Formula; Case; Method; Remark; S Bader charge [e]; Approximate V̄_S per atom [Å^3]; Greatest distance moved by a host atom (one of the tungsten atoms) [angstrom]
one sulfur atom introduced into the amorphous WSi2 structure; in one cell, at the most stable site, with nearby atoms Si 2.19, Si 2.36, Si 2.36, W 2.47 Å away; r2SCAN meta-GGA; "a most stable site has a host atom moved to another place, and a lower one may have been missed; a learned potential made the glass"; -1.35; 23.1; 2.66